crystal & space group & case & expt. & method & computed energy band gap [eV] \\
\hline
trigonal K$_{1.5}$Na$_{0.5}$CrO$_4$ & - & uniaxial strain ∥ [0001]: +3%, transverse dimensions constant & - & DFT (PBEsol) & 2.9 \\
ordered InSb$_{0.75}$As$_{0.25}$ & P3m1 & - & - & DFT (PBEsol) & 0.0 \\
CsCl-type rubidium bromide & - & uniaxially strained by +2.25% along [110] & unstrained RbBr (rocksalt, Fm-3m): band gap 7.4 eV & r²SCANh & 5.6 \\
yttrium hexaboride & Pm-3m & - & - & TPSS & 0.0 \\
TiSiC$_2$ & P6$_3$mc & shear strain of +1.12% between the [1-100] and [0001] directions & - & GLLB-SC & 2.0 \\
Al$_3$PAs$_2$ & Imm2 & uniaxially strained by +1% along [100] & - & GW (G0W0@PBE) & 2.1 \\
niobium(V) oxychloride & P4$_2$/mnm & under an applied pressure of 3 GPa & - & HSE06@PBE & 3.9 \\
Al3P2As & Imm2 & -1.5% uniaxial strain along [001] & - & HSE06@PBE & 2.1 \\
LuScSi$_2$Se$_7$ & C2 & under an applied pressure of 8 GPa & - & r²SCANh & 1.8 \\
caesium hexafluorosilicate & Fm-3m & - & - & PBE0@PBE & 10.2 \\
AuSbF$_2$Br$_2$ & P4mm & - & - & PBE+D3 & 0.0 \\
Bi2Al2As3I3 & - & sheet & - & hybrid DFT (HSE06) & 1.4 \\
CrV$_3$O$_6$ & R3 & - & - & revPBE & 0.0 \\
Sr3Zr2PbO9 & P4/mmm & - & - & HSE06@PBE & 2.4 \\
pre-perovskite PbTiO3 & I4/m & +1.5% biaxial strain in the (001) plane & - & DFT (PBE) & 2.4 \\
ordered ZnS$_{0.5}$Te$_{0.5}$ & P3m1 & - & ZnS0.5Te0.5 (alloy): band gap 2.36 eV & HSE06@PBE & 1.1 \\
Au$_2$Ge$_2$Te$_5$ & P-3m1 & - & - & DFT (PBE) & 0.0 \\
Y$_3$Sc$_4$N$_7$ & C2/m & -3.6% isotropic strain within the (001) plane & - & DFT (LDA) & 0.0 \\
ordered W$_{0.5}$Mo$_{0.5}$O$_3$ & P4/mmm & - & - & revTPSS & 0.2 \\
Hg6SeSTe4 & C222 & - & - & DFT (PBE) & 0.0 \\
ordered Si$_{0.5}$Ge$_{0.5}$ & Cm & - & Si0.5Ge0.5 (alloy, amorphous): optical gap 1.43 eV (film, hydrogenated a-Si,Ge:H, about 50 at.% Ge, magnetron sputtered, Tauc plot) & HSE06@PBE & 1.0 \\
Ga$_2$NSb & P3m1 & lattice fixed to that of Ga$_2$NAs & - & DFT (PBE) & 0.0 \\
zinc blende gallium(III) nitride & F-43m & - & band gap 3.3 eV (zincblende, 0 K, direct) & HSE06@PBE & 3.0 \\
K$_4$OI$_2$ & I4/mmm & -1% isotropic strain within the (100) plane & - & DFT (PBE) & 1.3 \\